Computed values

Q: What does HSE06 with spin-orbit coupling give for Hg2SiTe4 in I-4?
A: The calculated band gap Eg is 0.98 eV.

Q: What does HSE give for KLiBe2F6 in I4_1/a?
A: The calculated band gap Eg is 9.35 eV.

Task: estimate the r2SCAN+rVV10 result for La2Si4CN6 in Pnma.
Answer: calculated band gap Eg 2.70 eV

Q: What does GGA-PBEsol give for LiBi6Te2 in P-3m1?
A: The calculated band gap Eg is 0.00 eV.

Task: estimate the GW (G0W0 from r2SCAN) result for AlPS4 in P-42c.
Answer: calculated band gap Eg 5.03 eV

Task: estimate the DD-r2SCANH result for Li2HF in Pmc2_1.
Answer: calculated band gap Eg 8.06 eV

Q: What does r2SCAN+rVV10 give for SiCl4 in I4_1/amd?
A: The calculated band gap Eg is 5.91 eV.

Q: What does r²SCAN give for Lu7Y2Cu6 in I4/mmm?
A: The calculated band gap Eg is 0.00 eV.